## Ni8Ru (#139), neutral ruthenium on the nickel site (next to 11 Ni and 1 Ru), 27-atom cell
SCAN+rVV10 results
remark: doubtful
net spin magnetisation per cell: 22.98 μB

## Bi2Se3O10 (C2/c), Mn substituting for Se (3-fold site), 1 in 6
PBEsol results
net spin magnetisation per cell: 3 μB
highest spin magnetic moment among all atomic sites: 2.325 μB

## YInO3 (P63cm), Mo substituting for In, 1 in 6
PBEsol results
net spin magnetisation per cell: 0.927 μB

## ordered K0.5Na0.5LiS (#99), neutral lithium monovacancy, 24-atom cell
TASK results
net spin magnetisation per cell: 1.002 μB
highest spin magnetic moment among all atomic sites: 0.182 μB